Computed values

crystal, space group, theory, width of the photon-energy range with hyperbolic dispersion [eV], "mean ε2 over 800–2500 nm (interband only, no Drude term)"
Ca2Au4AlSi3, P-4m2, r²SCAN, 0.00, 21
Rh3Pt3Zn2, Pmmm, r²SCAN, 0.00, 62
Nb14MoPd, P4/mmm, r²SCAN, 0.00, 49
tetragonal La2Pd2In, No. 127, r²SCAN, 0.00, 37